First-principles data

Formula, Symmetry, System, Functional, Remark, Result
Tl2CdSiSe4, "I-42m, #121", with the lattice vectors of MgTl2SiSe4, HSE06, -, mean distance to the closest neighbouring atom 2.586 Å; Cd-site bond length averaged over the 4 nearest neighbours 2.663 Å
MoCu2Br6, "R-3, #148", +2.4% biaxial (0001) strain at constant perpendicular cell length, r2SCAN+D3(BJ), -, mean distance to the closest neighbouring atom 2.380 Å; shortest bond length from Mo to its first coordination sphere 2.578 Å; first-shell Mo bond distance (max.) 2.578 Å
Al2CuMo3, "Pm, #6", with the lattice vectors of Ti3CuAl2, PBEsol, -, mean distance to the closest neighbouring atom 2.674 Å; mean radius of the first coordination shell around the molybdenum site 2.811 Å
NiTi2, "I4/mcm, #140", with the lattice vectors of Hf2Ni, r2SCAN, -, mean distance to the closest neighbouring atom 2.677 Å; Ti-site bond length averaged over the 15 nearest neighbours 3.122 Å
Ta3As, "Pm-3n, #223", with the lattice vectors of V3As, r2SCAN, -, mean distance to the closest neighbouring atom 2.421 Å; Ta-site bond length averaged over the 14 nearest neighbours 2.733 Å
delta-SnAu, "P63/mmc, #194", uniaxial strain ε = +1% along [11-20], r2SCAN, -, mean distance to the closest neighbouring atom 2.837 Å
Pb2S3, R-3m, on the lattice of Sn2S3, r2SCAN+rVV10, -, mean distance to the closest neighbouring atom 2.721 Å; Pb-site bond length averaged over the 6 nearest neighbours 2.785 Å
FeMgF6, "R-3, #148", +2.4% biaxial (0001) strain at constant perpendicular cell length, r2SCAN, doubtful: two programs disagree under PBEsol, mean distance to the closest neighbouring atom 1.854 Å
Nb2Ti, "Fd-3m, #227", with the lattice vectors of TiW2, r2SCAN, -, mean distance to the closest neighbouring atom 2.781 Å; Nb-site bond length averaged over the 6 nearest neighbours 2.630 Å
HfLa2BaO6, "R3, #146", with the lattice vectors of SrLa2HfO6, PBEsol, -, mean distance to the closest neighbouring atom 2.173 Å; Ba-site bond length averaged over the 6 nearest neighbours 2.615 Å
RbGeH3 (rubidium germyl), "R3m, #160", with the lattice vectors of CsGeH3, PBEsol, -, mean distance to the closest neighbouring atom 1.920 Å; Rb-site bond length averaged over the 12 nearest neighbours 3.270 Å
W2SrBa2O9, "R-3m, #166", shear strain of +3.38% between the [1-100] and [0001] directions, r2SCAN, -, mean distance to the closest neighbouring atom 2.067 Å; shortest bond length from Ba to its first coordination sphere 2.746 Å; first-shell Ba bond distance (max.) 3.065 Å
AlNbO4 (aluminium niobate), "I41md, #109", with the lattice vectors of GaNbO4, r2SCAN, -, mean distance to the closest neighbouring atom 1.914 Å; Al-site bond length averaged over the 6 nearest neighbours 1.968 Å
Ni2PdRu, "P4/mmm, #123", with the lattice vectors of MnPdNi2, r2SCAN, -, mean distance to the closest neighbouring atom 2.600 Å; Ru-site bond length averaged over the 12 nearest neighbours 2.603 Å
TaO (tantalum(II) oxide), "P4/nmm, #129", with the lattice vectors of VO, PBEsol, -, mean distance to the closest neighbouring atom 2.019 Å; Ta-site bond length averaged over the 6 nearest neighbours 2.111 Å
TaTlBa2O6, "Fm-3m, #225", "+1.6% strain along [001], no Poisson relaxation", HSE06, -, mean distance to the closest neighbouring atom 2.207 Å; shortest bond length from O to its first coordination sphere 1.983 Å; first-shell O bond distance (max.) 2.278 Å
HfTaW4, Cmmm, on the lattice of TiTaW4, r2SCAN, -, mean distance to the closest neighbouring atom 2.719 Å; Hf-site bond length averaged over the 8 nearest neighbours 2.803 Å
Mg4TeSe3, "Pm-3m, #221", +2% biaxial (111) strain at constant perpendicular cell length, HSE06, -, mean distance to the closest neighbouring atom 2.836 Å; shortest bond length from Mg to its first coordination sphere 2.836 Å; first-shell Mg bond distance (max.) 2.836 Å
BaRbAs, "P63/mmc, #194", with the lattice vectors of KBaAs, HSE06, -, mean distance to the closest neighbouring atom 3.385 Å; Rb-site bond length averaged over the 14 nearest neighbours 3.720 Å
CdMg3O4, "Pmmm, #47", with the lattice vectors of Mg3ZnO4, r2SCAN, -, mean distance to the closest neighbouring atom 2.048 Å; Cd-site bond length averaged over the 6 nearest neighbours 2.192 Å
CsK2P, Fm-3m, on the lattice of RbK2P, r2SCAN, -, mean distance to the closest neighbouring atom 3.458 Å; Cs-site bond length averaged over the 8 nearest neighbours 3.458 Å
LaSn2Ge2, P-3m1, on the lattice of LaGa2Ge2, r2SCAN, -, mean distance to the closest neighbouring atom 2.711 Å; Sn-site bond length averaged over the 4 nearest neighbours 2.662 Å
CrB-type yttrium monosilicide, "Cmcm, #63", "+1.6% strain along [100], no Poisson relaxation", r2SCAN, -, mean distance to the closest neighbouring atom 2.741 Å; shortest bond length from Si to its first coordination sphere 2.501 Å; first-shell Si bond distance (max.) 2.501 Å
CdNa2SiSe2Te2, "C2, #5", with the lattice vectors of Ag2CdSiSe2Te2, PBEsol, -, mean distance to the closest neighbouring atom 2.477 Å; Na-site bond length averaged over the 4 nearest neighbours 2.814 Å
Lu2AsBi, "R-3m, #166", +2.4% biaxial (0001) strain at constant perpendicular cell length, r2SCAN, -, mean distance to the closest neighbouring atom 2.971 Å; shortest bond length from As to its first coordination sphere 2.926 Å; first-shell As bond distance (max.) 2.926 Å
RhInTe2, "R-3m, #166", with the lattice vectors of AuRhTe2, PBEsol, -, mean distance to the closest neighbouring atom 2.606 Å; In-site bond length averaged over the 2 nearest neighbours 2.674 Å
WSr2O5, "C2/c, #15", +2.4% biaxial (001) strain at constant perpendicular cell length, HSE06, -, mean distance to the closest neighbouring atom 2.069 Å; shortest bond length from W to its first coordination sphere 1.916 Å; first-shell W bond distance (max.) 1.932 Å
VTe2, P-3m1, on the lattice of SnTe2, rVV10, -, mean distance to the closest neighbouring atom 2.879 Å; V-site bond length averaged over the 6 nearest neighbours 2.879 Å
Al3GaN4, "R-3m, #166", -3% biaxial (0001) strain at constant perpendicular cell length, r2SCAN, -, mean distance to the closest neighbouring atom 1.992 Å; shortest bond length from N to its first coordination sphere 1.980 Å; first-shell N bond distance (max.) 2.046 Å
PtNi5, P-6m2, "+1.5% biaxial strain in the (0001) plane, other dimensions held", PBEsol, -, mean distance to the closest neighbouring atom 2.474 Å; shortest bond length from Pt to its first coordination sphere 2.604 Å; first-shell Pt bond distance (max.) 2.653 Å
KBrCl2, "R-3m, #166", shear strain of +3% between the [1-100] and [0001] directions, r2SCAN, -, mean distance to the closest neighbouring atom 2.599 Å; shortest bond length from Cl to its first coordination sphere 2.411 Å; first-shell Cl bond distance (max.) 2.411 Å
PdNb2, "P4/nmm, #129", with the lattice vectors of V2Pd, r2SCAN, -, mean distance to the closest neighbouring atom 2.580 Å; Nb-site bond length averaged over the 8 nearest neighbours 2.632 Å